First-principles data

We ran rev-vdW-DF2//r2SCAN+rVV10 on the etch step (*O)2SiF2 + PF3(g) → (*O)SiF3 + *OPF2 (PF3 breaking the Si-O back bond; once the site has reacted with 1 HF) on SiO2 (amorphous, OH surface density 4.1/nm²) (Si center, neighbors before reaction F (1.57 Å), F (1.58 Å), O (1.60 Å) and O (1.61 Å), scission of the 1.61 Å bond, 1.45 nm² cell) (remark: not checked against measurements; one patch of a glass that a learned potential made; one site of one small amorphous model; the surface is metastable, as it has a lower form) and found that its ΔE_ads prior to reaction (< 0 when bound) is -0.52 eV, its reaction energy ΔEr (product relative to isolated reactants) is -0.22 eV and its product energy relative to the separated reactants at the best site found is -0.26 eV.
We ran r2SCAN+rVV10 on lutetium-doped tetragonal HfO2 (space group P42/nmc) with Lu on 12.5% of its cation sites and compensating vacancies on 3.12% of its O sites (zero external stress, random alloy modelled by one Hf28Lu4O62 SQS) (remark: this method missed its lab check) and found that its ΔE relative to the polar Pca2_1 phase is 3.5 meV per formula unit.
We ran GGA-PBEsol on the perovskite modification of SrHfO3 ((111) film at 0% biaxial strain, space group Pnma, pseudocubic axes a ≤ b ≤ c, single domain at 0 K and fixed strain) (remark: not checked against measurements) and found that its relative permittivity normal to the film between −1 and +1 MV/cm is 31.4, its induced polarization along the film normal at E = 1 MV/cm is 2.70 μC cm⁻² and its out-of-plane energy storage density at 1 MV/cm is 1.35 J/cm³.
When the reaction O(surface) + 2 HCl(g) → 2 Cl(surface) + H2O(g) on initially bare wurtzite ZnO(10-10) after substituting 2 Cl for each of 6.0 O per nm² (1.34 nm² supercell) is calculated with HSE06//r2SCAN+rVV10 (remark: not checked against measurements), the mean energy change of the reaction on going from zero to this coverage is -2.11 eV and the average ΔE of reaction over the coverage range from 4.5 per nm² to the present coverage is -1.92 eV.